First-principles data

According to HSE, LiBiCr2O8 (R3) has a theoretical E_gap of 3.10 eV.

According to r²SCAN, lithium metaaluminate (LiAlO2) (C2/c) has a theoretical E_gap of 7.28 eV.

At the r²SCAN level, InPt2Pd2 (C2/m) shows a theoretical E_gap of 0.00 eV.

According to HSE, Cs2TeI4 (P4/mmm) has a theoretical E_gap of 1.95 eV.

According to HSE, PbBaLi2S4 (I-42m) has a theoretical E_gap of 2.40 eV.

According to BEEF-vdW, Ga5CoNb (P4/mmm) has a theoretical E_gap of 0.00 eV.

According to r²SCAN, Ge6XeO12 (I-43m) has a theoretical E_gap of 4.40 eV.

At the GGA-PBE level, NbZrN2 (R-3m) shows a theoretical E_gap of 0.00 eV.

At the r²SCAN level, Ga3NiCo2 (P21/m) shows a theoretical E_gap of 0.00 eV.

At the HSE level, NbTaO5 (Cm) shows a theoretical E_gap of 3.64 eV.

According to r²SCAN, Os2ThB2 (Fddd) has a theoretical E_gap of 0.00 eV.

At the r²SCAN level, Al7Cu16Zr6 (Fm-3m) shows a theoretical E_gap of 0.00 eV.

At the HSE level, tetragonal scheelite bismuth orthovanadate shows a theoretical E_gap of 3.24 eV.

According to r²SCAN, CsYAu4 (P6/mmm) has a theoretical E_gap of 0.00 eV.

At the HSE level, ZrSn2S6 (P-31m) shows a theoretical E_gap of 1.42 eV.

According to r2SCAN+rVV10, LaAgTe2 (P-421m) has a theoretical E_gap of 1.26 eV.

At the HSE level, Rb2Li4O3 (I4/mmm) shows a theoretical E_gap of 3.11 eV.

At the GW (G₀W₀@r2SCAN) level, BPSe4 (I-4) shows a theoretical E_gap of 2.26 eV.

Experiment gives Ba3V2O8 (R-3m) an optical gap of 4.0 eV (rhombohedral, fundamental absorption boundary, optical absorption). At the GW (G₀W₀@r2SCAN) level, palmierite-type barium orthovanadate shows a theoretical E_gap of 6.15 eV.

According to r²SCAN, MoY6O12 (R-3) has a theoretical E_gap of 2.63 eV.

According to r²SCAN, TiBaRa2O5 (C2/m) has a theoretical E_gap of 2.23 eV.

At the HSE06+D3 level, GaCuI2 (P3m1) shows a theoretical E_gap of 2.18 eV.

According to r²SCAN, AgPtAc2 (Pmc21) has a theoretical E_gap of 0.00 eV.

As measured, YAl2 (Fd-3m) has a band gap of 0 eV (a metal, no gap). According to r²SCAN, yttrium dialuminide (YAl2) (Fd-3m) has a theoretical E_gap of 0.00 eV.

When CdBr2 (R-3m) is measured, the band gap is 4.47 eV. At the HSE level, cadmium(II) bromide (CdBr2) (P-3m1) shows a theoretical E_gap of 4.07 eV.

According to HSE, TiYO3I (C2/m) has a theoretical E_gap of 2.97 eV.

According to r²SCAN, RuAc2SiAs (P4/nmm) has a theoretical E_gap of 0.00 eV.

According to HSE, RhCuRb2Cl6 (P-3m1) has a theoretical E_gap of 1.81 eV.

According to HSE, CuY2CsS4 (Cmcm) has a theoretical E_gap of 2.00 eV.

At the HSE level, Ag3Ba4F11 (R3m) shows a theoretical E_gap of 1.96 eV.

At the r²SCAN level, CsCl-type GaRu shows a theoretical E_gap of 0.00 eV.

According to HSE, Os6Mg15Sb2H36 (Imm2) has a theoretical E_gap of 2.82 eV.